Calculated properties

Within DFT (PBEsol), Se(S) (4-fold site) in triclinic Sc3S4 (P-1, triclinic) (substitution level 1/16) is found to have an electronic density of states near the Fermi level (within about 0.4 eV) of 0.287 states/eV per atom.
Within r2SCAN meta-GGA, hexagonal V2Nb3N5 (P-6m2, hexagonal) is found to have an electronic density of states near the Fermi level (within about 0.4 eV) of 0.174 states/eV per atom.
Si(C) in tetragonal AgRuSc2C (P4/mmm, tetragonal) (substitution level 1/6) was studied in DFT (PBEsol), where its electronic density of states near the Fermi level (within about 0.4 eV) equals 0.558 states/eV per atom.
L12 PbPt3 was studied in r2SCAN meta-GGA, where its electronic density of states near the Fermi level (within about 0.4 eV) equals 0.316 states/eV per atom, its shear modulus (VRH average) equals 48.28 GPa, its E_VRH equals 133.7 GPa, its C11 equals 239.7 GPa, its C12 equals 168.4 GPa and its C44 equals 59.18 GPa.
I substituting for Te (site 1 of 2) in Y6GeTe3Se2 (C2/m) (1 in 9) was studied in HSE06 hybrid DFT, where its electronic density of states near the Fermi level (within about 0.4 eV) equals 0.335 states/eV per atom.
A neutral Tc vacancy in CsTcCl6 (R-3m) (32-atom cell) was studied in rMS-RPBEl, where its electronic density of states near the Fermi level (within about 0.4 eV) equals 1.164 states/eV per atom.
Fe(Sn)^0 in hexagonal Sn2Al3FeY3 (P-62m, hexagonal) (calculated in a cell of 27 atoms) was studied in SOGGA, where its electronic density of states near the Fermi level (within about 0.4 eV) equals 0.817 states/eV per atom and its spin polarisation in the vicinity of the Fermi level equals -45.54 %.
Within r2SCAN meta-GGA, Mo(Cr) in tetragonal InCr2S4 (I41/amd, tetragonal) (substitution level 1/8) is found to have an electronic density of states near the Fermi level (within about 0.4 eV) of 0.366 states/eV per atom, a spin polarisation in the vicinity of the Fermi level of 60.76 %, a total spin magnetic moment of the cell of 26.37 μ_B and a largest on-site spin moment of 3.251 μ_B.
V(O)^0 in tetragonal PtFr5PoO2 (P4/mmm, tetragonal) (calculated in a cell of 36 atoms) was studied in DFT (PBEsol) (remark: doubtful: the average over energy may be far from the value at the Fermi level itself, and can even change the other way), where its electronic density of states near the Fermi level (within about 0.4 eV) equals 0.518 states/eV per atom.
InGaAlSb3 (Amm2) was studied in DFT (PBEsol), where its electronic density of states near the Fermi level (within about 0.4 eV) equals 0.354 states/eV per atom.
orthorhombic In2Sc2Lu2O (Fmmm, orthorhombic) was studied in DFT (PBEsol) (remark: doubtful: it relaxed to a cell whose proportions differ from the given one's by over 8%), where its electronic density of states near the Fermi level (within about 0.4 eV) equals 0.512 states/eV per atom.
Within DFT (PBEsol), tetragonal CuPt4Ni4 (I4/mmm, tetragonal) is found to have an electronic density of states near the Fermi level (within about 0.4 eV) of 1.445 states/eV per atom, a spin polarisation in the vicinity of the Fermi level of -43.46 %, a largest on-site spin moment of 0.705 μ_B and a mixing enthalpy with respect to I4/mmm Ni8Cu and I4/mmm Pt8Cu of -12.99 meV atom⁻¹.
Si(As) in orthorhombic NiPt5As (Pmmm, orthorhombic) (substitution level 1/4) was studied in HSEsol, where its electronic density of states near the Fermi level (within about 0.4 eV) equals 0.362 states/eV per atom, its total spin magnetic moment of the cell equals 0.000 μ_B and its largest on-site spin moment equals 1.590 μ_B.
rhombohedral Co5Te6 (R-3, rhombohedral) was studied in WC, where its electronic density of states near the Fermi level (within about 0.4 eV) equals 0.779 states/eV per atom.
tetragonal Cd2SeTe (P4/nmm, tetragonal) was studied in r2SCAN meta-GGA, where its electronic density of states near the Fermi level (within about 0.4 eV) equals 0.266 states/eV per atom.
Within r2SCAN meta-GGA, N(i)^0 in tetragonal ZnCuTi6 (P4/mmm, tetragonal) (calculated in a cell of 32 atoms) is found to have an electronic density of states near the Fermi level (within about 0.4 eV) of 1.157 states/eV per atom.